First-principles data

According to r2SCAN + T-matrix, As_i in zinc blende boron nitride (defect charge of +3) (remark: not checked against measurements; the defect's scattering is probably a little low; a charged defect's resonance can depend on the cell's size) has a lowest resonance frequency of phonon scattering from scattering phase shifts, sharp and broad resonances alike of 7.4 THz.